Calculated properties

When interstitial Au in amorphous HfSiO4 (charge -1, mean over cells' lowest sites) is calculated with r2SCAN (remark: a learned potential made the glass), the electrons lost by Au according to Bader charge analysis is -0.55 e and the N↑ − N↓ is 0.0 Bohr magnetons.